Relaxed structures from a DFT study of C on As's site at the As core of the Frank partial of vacancy type in GaAs (F-43m)

They can include metastable forms and reference structures, such as a clean host or a free molecule. Learned potentials proposed many of the starting structures, and made any amorphous part.

The defect in the dipole's cell (As307CGa308, charge -1), relaxed in r2SCAN:
616
Lattice="21.3215 -21.2769 -1.8854 20.0624 21.2769 1.9412 0 0 16.0337" pbc="T T T"
Ga 26.297 -11.044 0.029
As 26.296 -8.585 0.033
Ga 28.545 -7.62 0.008
As 33.074 -7.457 0.033
Ga 7.857 -6.637 0.043
As 28.516 -5.21 0.022
Ga 24.013 -4.544 0.041
As 7.911 -4.168 0.032
Ga 30.563 -3.89 0.035
Ga 10.275 -3.611 -0.033
Ga 3.342 -2.963 0.03
As 24.107 -2.109 0.038
Ga 29.552 -1.704 0.034
Ga 26.371 -1.226 0.021
As 3.493 -0.476 0.042
As 37.71 -0.355 0.049
As 19.105 -18.341 0.091
Ga 21.494 -17.578 0.093
As 21.587 -15.115 0.072
Ga 23.949 -14.338 0.06
Ga 16.945 -14.098 0.077
As 23.974 -11.874 0.05
As 17.001 -11.632 0.07
Ga 19.348 -10.944 0.064
Ga 12.425 -10.398 0.077
As 19.379 -8.493 0.062
As 12.443 -7.944 0.089
Ga 21.703 -7.752 0.052
Ga 14.812 -7.383 0.058
Ga 35.277 -6.267 0.052
As 21.711 -5.307 0.052
As 14.846 -4.952 0.06
Ga 17.191 -4.316 0.065
As 35.28 -3.737 0.05
Ga 37.637 -2.853 0.055
As 17.244 -1.897 0.088
Ga 19.56 -1.165 0.067
Ga 12.705 -0.584 0.093
Ga 14.936 2.179 0.24
As 12.588 1.743 0.858
Ga 9.502 7.555 1.777
As 7.375 6.181 1.938
As 9.556 10.021 1.876
Ga 11.717 11.332 1.913
Ga 27.477 -14.294 2.034
As 27.484 -11.791 2.039
Ga 29.703 -10.631 2.007
As 29.767 -8.166 2.031
Ga 25.156 -7.769 2.04
Ga 31.902 -6.797 2.042
As 25.155 -5.317 2.042
Ga 27.416 -4.39 2.027
As 31.894 -4.282 2.043
As 4.499 -3.837 2.032
Ga 6.889 -3.162 2.034
Ga 34.056 -2.94 2.048
As 27.735 -1.958 2.031
Ga 22.998 -1.247 2.047
As 7.172 -0.649 2.024
As 34.066 -0.306 2.04
Ga 4.812 0.318 2.02
Ga 31.876 0.994 2.029
As 22.989 1.179 2.043
Ga 25.296 1.953 2.032
As 4.973 2.818 2.009
As 32.155 3.478 2.021
Ga 7.386 3.607 2.012
Ga 34.54 4.034 2.023
As 25.299 4.36 2.022
As 18.522 4.534 2.042
Ga 27.643 4.928 2.019
Ga 20.809 5.3 2.024
As 34.65 6.522 2.012
As 27.717 7.362 2.004
C 14.069 7.627 1.953
As 20.822 7.739 1.992
Ga 30.096 7.867 2.007
Ga 15.931 8.397 1.958
Ga 23.136 8.477 1.996
As 30.119 10.325 1.998
As 16.261 10.902 1.951
As 23.176 10.921 1.982
Ga 25.515 11.603 1.988
Ga 18.552 11.803 1.964
As 25.555 14.051 1.977
As 18.612 14.279 1.955
Ga 20.951 15.081 1.966
As 21.033 17.549 1.958
As 22.681 -18.406 2.102
Ga 17.937 -17.489 2.094
As 25.128 -15.147 2.068
As 18.063 -15.009 2.081
Ga 20.427 -14.275 2.078
As 20.481 -11.811 2.068
As 13.545 -11.331 2.071
Ga 22.82 -11.045 2.057
Ga 15.898 -10.711 2.074
As 22.844 -8.586 2.054
As 15.922 -8.26 2.074
As 8.954 -7.564 2.054
Ga 18.269 -7.615 2.067
Ga 11.304 -6.957 2.063
As 18.294 -5.177 2.07
As 11.322 -4.474 2.068
Ga 20.61 -4.45 2.059
Ga 13.732 -4.105 2.066
As 20.691 -2.014 2.06
As 13.705 -1.712 2.074
Ga 16.078 -1.057 2.078
Ga 38.95 0.454 2.051
As 16.253 1.334 2.085
Ga 18.52 2.109 2.057
Ga 14.058 5.63 2.09
As 11.654 4.791 2.536
As 12.737 1.509 3.375
As 10.921 6.914 3.627
Ga 13.094 8.205 3.598
As 17.349 7.781 3.924
As 12.935 10.647 3.888
Ga 15.135 11.759 3.926
As 15.151 14.24 3.939
As 17.501 17.593 3.947
As 19.968 20.875 3.948
Ga 26.287 -11.045 4.044
As 26.288 -8.583 4.047
As 12.445 -7.932 4.044
Ga 28.522 -7.589 4.027
As 33.092 -7.512 4.028
As 28.503 -5.189 4.039
Ga 24.017 -4.546 4.049
Ga 30.56 -3.887 4.044
As 35.281 -3.746 4.047
Ga 3.349 -2.959 4.028
Ga 29.55 -1.703 4.02
Ga 26.375 -1.232 4.046
As 3.5 -0.475 4
Ga 1.162 0.397 3.995
As 30.536 0.499 4.039
Ga 35.359 0.515 4.037
As 26.4 1.149 4.046
Ga 21.857 2.021 4.048
Ga 15.021 2.178 3.988
As 8.576 2.628 4.038
As 35.616 3.049 4.032
Ga 3.754 3.652 3.995
As 28.734 4.118 4.042
As 21.909 4.454 4.034
Ga 31.121 4.482 4.037
As 15.139 4.576 4.022
Ga 24.213 5.192 4.04
As 31.207 6.941 4.017
Ga 33.572 7.485 4.02
As 24.258 7.622 3.998
Ga 26.598 8.276 3.987
Ga 19.657 8.575 3.968
As 26.634 10.71 3.986
As 19.728 11.023 3.972
Ga 29.008 11.253 3.999
Ga 22.053 11.787 3.98
As 22.108 14.246 3.971
Ga 24.461 14.966 3.982
Ga 17.462 15.121 3.952
Ga 19.867 18.396 3.956
As 19.107 -18.342 4.102
Ga 21.496 -17.582 4.107
As 21.586 -15.117 4.086
Ga 23.947 -14.343 4.075
Ga 16.944 -14.103 4.083
As 23.968 -11.877 4.064
As 17.001 -11.637 4.075
Ga 19.349 -10.946 4.073
Ga 12.432 -10.386 4.059
As 19.381 -8.495 4.07
Ga 21.706 -7.754 4.06
Ga 14.811 -7.363 4.084
Ga 7.851 -6.633 4.058
Ga 35.278 -6.281 4.051
As 21.714 -5.309 4.06
As 14.837 -4.927 4.093
Ga 17.187 -4.312 4.075
As 7.897 -4.161 4.062
Ga 37.636 -2.856 4.061
As 24.109 -2.112 4.053
As 17.243 -1.892 4.062
Ga 19.558 -1.159 4.053
Ga 12.709 -0.77 4.133
As 37.708 -0.356 4.053
Ga 8.254 0.127 4.144
As 19.558 1.27 4.086
Ga 17.414 5.359 4.055
Ga 10.266 -3.635 4.175
Ga 11.058 3.137 4.234
As 10.353 -1.217 4.813
Ga 28.614 1.827 4.8
Ga 9.619 7.327 5.751
As 13.969 7.55 5.848
As 9.61 9.867 5.828
As 7.385 6.152 5.891
Ga 11.722 11.249 5.891
Ga 27.522 -14.314 6.041
As 27.502 -11.807 6.036
Ga 29.734 -10.677 5.954
As 29.781 -8.199 6.003
Ga 31.91 -6.817 6.027
Ga 27.416 -4.384 6.048
As 31.899 -4.295 6.042
As 4.467 -3.848 6.041
As 27.753 -1.954 6.05
As 34.126 -0.34 6.048
Ga 4.668 0.342 6.028
Ga 31.936 0.872 6.04
As 22.943 1.169 6.049
Ga 25.222 1.913 6.039
As 4.961 2.824 5.997
As 32.152 3.414 6.03
Ga 7.393 3.606 6.01
Ga 34.525 4.024 6.035
As 25.339 4.342 6.027
Ga 13.916 5.111 6.05
Ga 27.667 5.062 6.024
Ga 20.799 5.296 6.038
As 34.647 6.513 6.027
As 27.702 7.459 6.011
As 20.816 7.737 5.974
Ga 30.099 7.887 6.015
Ga 16.235 8.489 5.964
Ga 23.134 8.479 5.992
As 30.127 10.34 6.007
As 23.176 10.92 5.986
As 16.276 10.965 5.951
Ga 25.52 11.584 5.994
Ga 18.575 11.833 5.973
As 25.554 14.038 5.989
As 18.622 14.3 5.962
Ga 20.96 15.092 5.972
As 21.039 17.556 5.962
As 22.696 -18.404 6.114
Ga 17.935 -17.488 6.102
As 25.155 -15.147 6.073
As 18.062 -15.007 6.091
Ga 20.425 -14.274 6.088
As 20.48 -11.809 6.078
As 13.534 -11.311 6.077
Ga 22.819 -11.043 6.069
Ga 15.896 -10.724 6.079
As 22.844 -8.584 6.065
As 15.923 -8.279 6.076
Ga 25.156 -7.765 6.053
As 8.968 -7.57 6.06
Ga 18.267 -7.619 6.074
Ga 11.354 -7.085 6.076
As 25.156 -5.314 6.055
As 18.29 -5.184 6.075
As 11.408 -4.658 6.082
Ga 20.605 -4.455 6.064
Ga 13.744 -4 6.099
Ga 6.834 -3.16 6.062
Ga 34.073 -2.963 6.053
As 20.661 -2.022 6.065
As 13.855 -1.557 6.139
Ga 22.974 -1.258 6.054
Ga 16.198 -0.998 6.074
As 6.926 -0.63 6.079
Ga 38.958 0.452 6.059
As 16.038 1.408 6.104
Ga 18.38 2.118 6.073
As 18.505 4.538 6.067
As 12.133 3.449 6.376
As 10.382 -1.181 7.341
Ga 28.614 1.827 7.274
As 10.72 6.863 7.838
Ga 12.85 8.196 7.897
As 12.885 10.656 7.933
Ga 15.119 11.747 7.949
As 15.144 14.236 7.95
Ga 26.303 -11.047 8.047
Ga 28.551 -7.625 8.026
As 28.519 -5.216 8.04
As 7.913 -4.166 8.047
Ga 10.276 -3.61 7.983
Ga 3.351 -2.954 8.046
Ga 26.369 -1.226 8.039
Ga 8.333 0.216 7.961
Ga 1.161 0.4 8.034
As 30.534 0.495 8.038
As 26.4 1.154 8.034
As 19.563 1.263 8.047
As 8.596 2.822 8.041
As 35.616 3.045 8.039
Ga 3.778 3.653 8.003
As 28.733 4.124 8.012
As 21.918 4.453 8.036
Ga 31.121 4.483 8.018
Ga 24.22 5.193 8.013
As 31.204 6.943 8.018
Ga 33.566 7.5 8.024
As 24.25 7.623 8.004
As 17.436 7.781 7.976
Ga 26.592 8.274 8.029
Ga 19.728 8.58 7.987
As 26.63 10.708 8.01
As 19.742 11.029 7.978
Ga 29.002 11.251 8.009
Ga 22.063 11.79 7.989
As 22.106 14.246 7.98
Ga 24.454 14.959 7.987
Ga 17.461 15.123 7.962
As 17.503 17.597 7.955
Ga 19.875 18.401 7.964
As 19.993 20.88 7.956
As 19.107 -18.341 8.108
Ga 21.497 -17.578 8.11
As 21.595 -15.114 8.09
Ga 23.96 -14.339 8.079
Ga 16.945 -14.098 8.094
As 23.979 -11.875 8.068
As 17.001 -11.632 8.087
Ga 19.348 -10.943 8.082
Ga 12.424 -10.398 8.094
As 26.3 -8.587 8.051
As 19.379 -8.492 8.079
As 12.443 -7.943 8.105
Ga 21.704 -7.752 8.069
As 33.078 -7.472 8.05
Ga 14.812 -7.382 8.075
Ga 7.86 -6.636 8.059
Ga 35.279 -6.274 8.069
As 21.71 -5.306 8.069
As 14.846 -4.95 8.076
Ga 24.012 -4.543 8.058
Ga 17.189 -4.309 8.079
Ga 30.571 -3.903 8.053
As 35.281 -3.743 8.067
Ga 37.638 -2.855 8.072
As 24.104 -2.109 8.055
As 17.24 -1.889 8.095
Ga 29.559 -1.713 8.051
Ga 19.559 -1.166 8.082
Ga 12.704 -0.584 8.11
As 3.498 -0.469 8.058
As 37.71 -0.356 8.066
Ga 35.359 0.511 8.061
Ga 21.86 2.02 8.052
As 15.11 4.538 8.105
Ga 17.388 5.353 8.078
Ga 14.954 2.136 8.222
Ga 10.753 4.361 8.154
As 12.602 1.745 8.884
Ga 9.497 7.564 9.806
As 14.084 7.663 9.947
As 9.544 10.021 9.895
Ga 11.699 11.315 9.932
Ga 29.708 -10.637 10.042
Ga 27.416 -4.391 10.042
As 4.502 -3.833 10.049
As 27.735 -1.959 10.043
As 7.173 -0.649 10.039
Ga 4.814 0.32 10.037
Ga 31.876 0.992 10.045
Ga 25.294 1.955 10.048
As 4.976 2.82 10.027
As 32.155 3.478 10.037
Ga 7.39 3.605 10.034
Ga 34.54 4.033 10.04
As 25.298 4.362 10.038
Ga 27.642 4.929 10.035
Ga 20.823 5.305 10.041
As 7.378 6.181 9.957
As 34.649 6.522 10.029
As 27.71 7.364 10.021
As 20.836 7.744 10.008
Ga 30.091 7.868 10.024
Ga 23.148 8.479 10.012
Ga 16.332 8.578 9.978
As 30.118 10.325 10.015
As 23.18 10.924 9.998
As 16.306 11.022 9.967
Ga 25.518 11.606 10.005
Ga 18.608 11.861 9.981
As 25.558 14.054 9.994
As 18.634 14.32 9.972
Ga 20.972 15.103 9.982
As 21.042 17.564 9.975
As 22.684 -18.405 10.12
Ga 17.938 -17.489 10.11
As 25.14 -15.147 10.09
As 18.065 -15.009 10.097
Ga 20.429 -14.275 10.094
Ga 27.494 -14.295 10.066
As 20.483 -11.81 10.084
As 27.488 -11.792 10.062
As 13.544 -11.331 10.087
Ga 22.822 -11.045 10.073
Ga 15.897 -10.71 10.09
As 22.845 -8.586 10.07
As 15.921 -8.259 10.09
As 29.769 -8.173 10.053
Ga 25.157 -7.77 10.056
As 8.954 -7.563 10.071
Ga 18.268 -7.61 10.083
Ga 11.304 -6.957 10.08
Ga 31.912 -6.82 10.072
As 25.155 -5.318 10.058
As 18.291 -5.171 10.086
As 11.322 -4.474 10.086
Ga 20.609 -4.448 10.075
As 31.9 -4.301 10.063
Ga 13.731 -4.105 10.082
Ga 6.891 -3.162 10.05
Ga 34.058 -2.947 10.067
As 20.688 -2.013 10.076
As 13.707 -1.711 10.09
Ga 22.995 -1.246 10.063
Ga 16.083 -1.06 10.095
As 34.066 -0.31 10.058
Ga 38.951 0.454 10.068
As 22.986 1.182 10.059
As 16.252 1.331 10.104
Ga 18.521 2.098 10.075
As 18.537 4.525 10.058
Ga 14.001 5.271 10.137
As 11.579 4.747 10.555
As 12.748 1.506 11.403
As 10.865 6.881 11.691
As 12.901 10.704 11.949
Ga 28.522 -7.589 12.047
Ga 3.349 -2.959 12.045
Ga 29.55 -1.702 12.032
As 3.501 -0.475 12.017
Ga 1.163 0.398 12.013
Ga 15.041 2.128 12.046
As 35.617 3.049 12.048
Ga 3.758 3.652 12.015
As 31.205 6.941 12.033
Ga 33.57 7.486 12.035
As 24.252 7.625 12.025
As 17.431 7.781 12.003
Ga 12.913 8.272 11.973
Ga 26.594 8.277 12.008
Ga 19.724 8.583 12.017
As 26.633 10.711 12.004
As 19.742 11.033 11.994
Ga 29.007 11.253 12.017
Ga 15.14 11.761 11.98
Ga 22.065 11.795 12
As 15.15 14.242 11.963
As 22.115 14.253 11.99
Ga 24.467 14.97 12
Ga 17.464 15.125 11.975
As 17.502 17.596 11.966
Ga 19.869 18.399 11.975
As 19.969 20.877 11.965
As 19.108 -18.342 12.118
Ga 21.496 -17.582 12.123
As 21.586 -15.117 12.101
Ga 23.947 -14.343 12.092
Ga 16.944 -14.103 12.098
As 23.968 -11.877 12.081
As 17.001 -11.637 12.091
Ga 26.286 -11.044 12.065
Ga 19.348 -10.945 12.088
Ga 12.432 -10.386 12.076
As 26.287 -8.583 12.064
As 19.38 -8.493 12.085
As 12.446 -7.931 12.061
Ga 21.706 -7.753 12.076
As 33.093 -7.515 12.078
Ga 14.811 -7.362 12.101
Ga 7.851 -6.634 12.076
Ga 35.278 -6.282 12.082
As 21.713 -5.308 12.076
As 28.503 -5.189 12.055
As 14.837 -4.926 12.11
Ga 24.016 -4.545 12.064
Ga 17.186 -4.308 12.094
As 7.897 -4.161 12.08
Ga 30.56 -3.887 12.057
As 35.281 -3.747 12.069
Ga 37.637 -2.856 12.081
As 24.108 -2.111 12.068
As 17.241 -1.887 12.088
Ga 19.559 -1.16 12.072
Ga 26.374 -1.231 12.06
As 37.709 -0.356 12.07
As 30.536 0.499 12.055
Ga 35.359 0.515 12.053
As 26.399 1.15 12.06
As 19.558 1.268 12.107
Ga 21.857 2.022 12.066
As 8.563 2.617 12.066
As 28.734 4.12 12.059
As 15.168 4.519 12.102
As 21.912 4.456 12.053
Ga 31.121 4.482 12.053
Ga 24.216 5.194 12.059
Ga 17.431 5.35 12.06
Ga 10.265 -3.636 12.193
Ga 12.709 -0.777 12.151
Ga 8.247 0.118 12.166
Ga 11.041 3.102 12.281
As 10.352 -1.219 12.832
Ga 28.614 1.828 12.815
As 7.393 6.148 13.937
Ga 9.632 7.316 13.853
As 9.615 9.861 13.862
Ga 29.732 -10.675 13.984
As 29.779 -8.195 14.023
Ga 4.666 0.339 14.048
As 4.959 2.821 14.019
As 32.152 3.415 14.046
Ga 7.391 3.6 14.045
As 25.339 4.342 14.045
Ga 27.667 5.063 14.042
As 34.647 6.514 14.042
As 27.702 7.46 14.029
As 20.815 7.738 14.039
Ga 30.099 7.887 14.031
Ga 16.24 8.49 14.006
Ga 23.134 8.479 14.03
As 30.127 10.341 14.024
As 23.175 10.92 14.009
As 16.276 10.966 13.992
Ga 11.724 11.244 13.986
Ga 25.519 11.584 14.014
Ga 18.575 11.834 13.994
As 25.554 14.038 14.008
As 18.622 14.301 13.982
Ga 20.961 15.092 13.989
As 21.039 17.557 13.98
As 22.693 -18.405 14.131
Ga 17.935 -17.488 14.118
As 25.146 -15.148 14.093
As 18.061 -15.007 14.106
Ga 20.423 -14.274 14.103
Ga 27.51 -14.315 14.068
As 20.479 -11.809 14.094
As 27.498 -11.807 14.056
As 13.534 -11.311 14.094
Ga 22.816 -11.042 14.084
Ga 15.896 -10.724 14.095
As 22.842 -8.583 14.081
As 15.923 -8.279 14.092
Ga 25.153 -7.764 14.069
As 8.968 -7.571 14.078
Ga 18.267 -7.62 14.091
Ga 11.354 -7.086 14.093
Ga 31.9 -6.795 14.055
As 25.155 -5.312 14.07
As 18.29 -5.184 14.092
As 11.409 -4.659 14.1
Ga 20.605 -4.455 14.081
Ga 27.414 -4.381 14.063
As 31.894 -4.277 14.061
Ga 13.744 -4.002 14.117
As 4.463 -3.852 14.058
Ga 6.83 -3.165 14.081
Ga 34.072 -2.956 14.071
As 20.662 -2.022 14.083
As 27.752 -1.952 14.061
Ga 22.975 -1.258 14.07
Ga 16.199 -1.002 14.111
As 6.923 -0.636 14.101
As 34.127 -0.336 14.065
Ga 38.959 0.452 14.076
Ga 31.935 0.873 14.056
As 22.944 1.168 14.066
Ga 25.223 1.913 14.055
Ga 18.383 2.116 14.096
Ga 34.525 4.024 14.05
As 18.509 4.537 14.082
Ga 13.914 5.104 14.097
Ga 20.803 5.296 14.058
As 13.974 7.548 14.058
As 13.855 -1.56 14.158
As 16.042 1.404 14.167
As 12.119 3.455 14.412
Ga 28.614 1.83 15.289
As 10.381 -1.183 15.359
As 10.816 6.877 15.901
Ga 8.332 0.217 15.981
As 26.401 1.155 16.05
Ga 3.774 3.652 16.022
As 28.734 4.125 16.029
Ga 31.122 4.484 16.035
Ga 24.219 5.19 16.032
As 31.206 6.943 16.034
Ga 33.568 7.5 16.04
As 24.256 7.621 16.031
Ga 26.596 8.273 16.05
Ga 19.663 8.575 16.038
As 12.924 10.594 15.996
As 26.631 10.707 16.029
As 19.729 11.022 16.001
Ga 29.003 11.251 16.027
Ga 15.114 11.746 16.003
Ga 22.052 11.784 16.01
As 15.146 14.235 15.974
As 22.099 14.24 15.998
Ga 24.448 14.955 16.005
Ga 17.459 15.119 15.985
As 17.503 17.595 15.974
Ga 19.874 18.399 15.983
As 19.993 20.879 15.973
Ga 1.159 0.398 16.052
As 30.534 0.499 16.054
Ga 35.36 0.514 16.078
As 19.566 1.263 16.069
Ga 21.863 2.018 16.07
As 8.605 2.818 16.065
As 35.616 3.047 16.055
As 21.917 4.451 16.057
Ga 17.381 5.362 16.08
As 17.355 7.785 16.057
Ga 10.762 4.392 16.21
As 15.096 4.585 16.163
Ga 13.083 8.113 16.296
